First-principles data

With r2SCAN meta-GGA, we obtain for Sc2CoIn8 in P4/mmm a unscreened plasma energy of free electrons of 4.34 eV, a least unscreened plasma energy over polarisations of 3.08 eV, a lowest plasmon of 12.39 eV, a plasmonic quality −ε1/ε2 at 633 nm of 0.24, a sunlight absorbed by an opaque piece of 36 % and a daylight through a 10 nm film of 16 %.
Calculations on SmZn12 in I4/mmm with r2SCAN meta-GGA yield a unscreened plasma energy of free electrons of 5.80 eV, a least unscreened plasma energy over polarisations of 5.02 eV, a lowest plasmon of 12.34 eV, a sunlight absorbed by an opaque piece of 32 %, a daylight through a 10 nm film of 10 % and a width of hyperbolic range of 0.00 eV.
With r2SCAN meta-GGA, we obtain for Ni4Sb3As in P-6m2 a unscreened plasma energy of free electrons of 5.88 eV, a least unscreened plasma energy over polarisations of 4.88 eV, a lowest plasmon of 17.71 eV, a plasmonic quality −ε1/ε2 at 633 nm of 0.58, a sunlight absorbed by an opaque piece of 35 % and a daylight through a 10 nm film of 34 %.
With r2SCAN meta-GGA, we obtain for Y3ZrPt12 in P4/mmm a unscreened plasma energy of free electrons of 4.11 eV, a least unscreened plasma energy over polarisations of 3.92 eV, a lowest plasmon of 12.94 eV, a sunlight absorbed by an opaque piece of 45 %, a daylight through a 10 nm film of 10 % and a width of hyperbolic range of 0.00 eV.
Calculations on Ga4Rh3NiY2 in P-4m2 with r2SCAN meta-GGA yield a unscreened plasma energy of free electrons of 4.49 eV, a least unscreened plasma energy over polarisations of 3.72 eV, a lowest plasmon of 14.13 eV, a plasmonic quality −ε1/ε2 at 633 nm of 0.33, a sunlight absorbed by an opaque piece of 36 % and a daylight through a 10 nm film of 29 %.
With r2SCAN+rVV10, we obtain for SnInZnSe4 in Imma a unscreened plasma energy of free electrons of 2.67 eV, a least unscreened plasma energy over polarisations of 2.36 eV, a lowest plasmon of 0.99 eV, a width of clear window above plasmon of 0.33 eV, a sunlight absorbed by an opaque piece of 71 % and a daylight through a 10 nm film of 60 %.
Calculations on Y4Ni2Zn5 in P2/m with r2SCAN meta-GGA yield a unscreened plasma energy of free electrons of 3.92 eV, a least unscreened plasma energy over polarisations of 3.19 eV, a lowest plasmon of 12.92 eV, a plasmonic quality −ε1/ε2 at 633 nm of 0.62, a sunlight absorbed by an opaque piece of 34 % and a daylight through a 10 nm film of 32 %.
Calculations on GaIn6Mg5 in Immm with r2SCAN meta-GGA yield a unscreened plasma energy of free electrons of 7.69 eV, a least unscreened plasma energy over polarisations of 6.96 eV, a lowest plasmon of 11.65 eV, a plasmonic quality −ε1/ε2 at 633 nm of 1.6, a sunlight absorbed by an opaque piece of 14 % and a daylight through a 10 nm film of 13 %.